First-principles data

compound; symmetry; system; theory; remark; ⁷³Ge isotropic HF parameter a [MHz]; ⁷³Ge dipolar hyperfine constant T (A∥ = a_iso + 2T) [MHz]
rutile germania; P42/mnm, no. 136; substitutional Ru on the Ge site, charge +1, spin 3/2, about D2h symmetry, nucleus: Ge with 6 O at 1.87 to 1.95 Å, 3.48 Å from the atom with the most spin, mean of 4 alike; PBEsol on HSE06 geometries; "not a gapped ground state in this method; the isotropic part lacks core polarization"; -0.75; -0.11
Ge (germanium); -; pair made of a substitutional S atom and interstitial O, at the measured lattice, charge +1, spin 1/2, about C1 symmetry, nucleus: Ge with 4 Ge at 2.44 to 2.45 Å, 3.92 Å from the atom with the most spin; PBEsol on HSE06 geometries; the isotropic part lacks core polarization; -21.4; -1.05